Calculated properties

Calculations on Ba$_{2}$Cd$_{2}$As$_{3}$ (space group C2/m) with r2SCAN+rVV10 yield a band-gap shift per unit pressure of 19.8 meV/GPa, a computed bandgap volume deformation potential α$_{V}$ of -0.95 eV, a computed volume deformation potential of the minimum direct band gap of -1.00 eV and a K of 48.0 GPa.
With DFT-HSE06, we obtain for BaCu$_{2}$ZrSe$_{4}$ (space group I222) a computed electronic band gap of 1.8 eV.
Calculations on Ba$_{2}$CaYCo$_{8}$O$_{14}$ (space group P1) with DFT-HSE06 yield a maximum absolute site-projected moment within Co spheres of 2.86 Bohr magnetons and a maximum absolute site-projected moment within O spheres of 0.19 Bohr magnetons.
Calculations on CaMn$_{3}$Br$_{8}$ (space group R$\bar{3}$m) with r2SCAN+U+rVV10 yield a largest local spin moment inside an integration sphere of 4.57 Bohr magnetons.